Simulation summary

Compound; Case; Method; Lowest q = 0 optical phonon frequency ν_opt (minus sign if imaginary) [cm⁻¹]
β-Bi2Pd; -3.6% uniaxial deformation along [110], cell otherwise fixed; DFT-LDA; 40.61